Simulation summary

KLa2CuS4 (No. 63) by r²SCAN+rVV10 -> elastic constant C44 20.0 GPa, elastic constant C55 26.8 GPa, elastic constant C66 34.9 GPa
CoRu4Ir (Amm2) by DFT-r2SCAN -> modulus of elasticity in shear 169 GPa, elastic modulus (E) 431 GPa, Poisson's ratio 0.27, crystal density 13.7 g/cm3, inverse volume compressibility 315 GPa, A_U 0.14
CsRb5H6 (C2/m) by r²SCAN+rVV10 shifted to the HSE06 gap -> long-wavelength limit of the optical refractive index n_∞ 1.63, ε_inf 2.66, refractive index n (λ = 589 nm) 1.68, optical birefringence (λ → ∞) 0.000, optical birefringence at 589 nm 0.000, Abbe value 16
LaZn13 (No. 226) by DFT-r2SCAN -> real part of the dielectric function at 633 nm -1.7, imaginary relative permittivity (2nk) at 633 nm 40